We ran HSE06, as a correction to r²SCAN+rVV10 on the (011̄2) surface plane of AlAsO₄ (aluminium arsenate) in P3₁21 and found that its HSE06 ionization potential is 9.45 eV and its electron affinity (EA) from the HSE06 hybrid functional is 3.13 eV.
We ran HSE06, as a correction to r²SCAN+rVV10 on the (110) surface plane of CuAlTe₂ (copper aluminum telluride) in I4̄2d and found that its HSE06 ionization potential is 5.42 eV and its E_vac − E_CBM (HSE06, most stable face) is 3.16 eV.